DFT results

BaLa₄Cu₄FeO₁₃ (#83) by r2SCAN+rVV10 -> volume per atom 12 Å³ per atom